Calculated properties

formula & space group & case & functional & result & lab value \\
\hline
ScNb$_{2}$As & Cmcm & - & DFT-r2SCAN & net magnetic moment 0.00 μB/atom & - \\
ZrAl3-type Pd$_{3}$In & - & - & BEEF-vdW & volume 16.9 Å³/atom & - \\
AuZnAl & F-43m & - & DFT-r2SCAN & least plasma energy over polarisations 8.78 eV; share of sunlight that a flat surface absorbs 16 %; plasmonic quality −ε1/ε2 at 633 nm 4.11; reflectance at 633 nm 90 %; transmittance of daylight through a film 10 nm thick 47 % & - \\
ScNbSnB$_{2}$ & Amm2 & - & DFT-r2SCAN & formation energy -0.55 eV/atom & - \\
BiSbCl2 & C2/m & - & r²SCAN+D4 & frequency of ²⁰⁹Bi's highest NQR line 257.5 MHz & - \\
Hg$_{2}$Nb$_{2}$O$_{6}$Se & Fd$\bar{3}$m & - & HSE06, on the structure from r²SCAN, of the electrons alone, at long wavelengths & birefringence in HSE06 0.000; refractive index in HSE06 2.514 & - \\
Cs2MgI4 & I4/mmm & - & r²SCAN+rVV10 & formation energy -1.54 eV/atom & - \\
NaIO$_{2}$F$_{2}$ & P2/c & - & r²SCAN+rVV10 & density 3.87 g/cm³; energy above competing phases 42 meV/atom; cohesive energy 3.18 eV/atom & - \\
LaScS$_{3}$ & Pnma & - & r²SCAN+rVV10 & net magnetic moment 0.00 μB/atom & - \\
ScCuSi & I4/mmm & - & DFT-r2SCAN & density 4.79 g/cm³; energy above competing phases 106 meV/atom; cohesive energy 4.79 eV/atom; states at Fermi level 0.58 per eV per atom & ScCuSi (TiNiSi type, Pnma): density = 4.81 g/cm³ (X-ray density, X-ray diffraction) \\
Rb$_{2}$Au$_{3}$Tl & Pmma & - & DFT-r2SCAN & formation energy -0.33 eV/atom & - \\
ThNiPb & F-43m & temperature: 300 & DFT-r2SCAN & lattice thermal conductivity in its best direction at 300 K by the Boltzmann equation in r2SCAN 10.08 W/(m K); lattice thermal conductivity in its worst direction at 300 K by the Boltzmann equation in r2SCAN 10.08 W/(m K); ratio of the best direction's lattice thermal conductivity to the worst's at 300 K by the Boltzmann equation in r2SCAN 1.00; mean lattice thermal conductivity with one isotope of each element at 300 K by the Boltzmann equation in r2SCAN 10.14 W/(m K); mean width of the phonons, as a share of their frequency, at 300 K by the Boltzmann equation in r2SCAN 0.9 %; free path beyond which half of the heat is carried at 300 K by the Boltzmann equation in r2SCAN 33.0 nm & - \\